Calculated properties

Ca2MnI6, Cu substituting for Mn in a sheet, 1 in 4 by DFT-LDA -> electron work function 6.25 eV
orthorhombic PdGe, (110) face, 9.1 Å thick by r²SCAN -> electron work function 4.48 eV
IrRhZnSn, (110) surface slab, thickness t ≈ 9 Å by v2-sregTM -> electron work function 4.88 eV
YRhAu2 in I4/mmm, (100) surface, 6.0 Å film by GGA-PBEsol -> electron work function 4.29 eV
Nb8Mn in I4/mmm, (100) surface, 9.7 Å film by optB88-vdW -> electron work function 3.33 eV
Sc3GeS2, (001) surface slab, thickness ≈ 11 Å, indexed as {110} in the underlying cubic cell, Al substituted for the outermost Sc by HSE -> electron work function 4.49 eV
orthorhombic Ir2Ni in Immm, (110) face, 13.0 Å thick by HSE -> electron work function 5.37 eV
monoclinic SnTiNb2S8 in Cm, 2D slab, 2-layer slab by r²SCAN+D3(BJ) -> electron work function 5.93 eV